Calculated properties

PtCo2Pd (space group P3m1, #156) / DFT-PBEsol / isotropic Young's modulus in the Voigt–Reuss–Hill (VRH) scheme 253.5 GPa / C11 408.3 GPa / C12 170.2 GPa / C13 147.0 GPa / C33 387.1 GPa / C44 67.29 GPa
orthorhombic CaVO3 (space group Pnma) / PET-OMAD-S (machine-learned potential) / mean atomic volume 10.4 A^3/atom
Ta2Re4W (space group C2/m, #12) / MACE-MPA-0 (machine-learned potential) / mean atomic volume 15.9 A^3/atom
Mo12IrPt3 (space group Fm-3, #202) / SevenNet-0 (machine-learned potential) (remark: without LO-TO splitting) / highest optical phonon frequency at Γ 224 cm^-1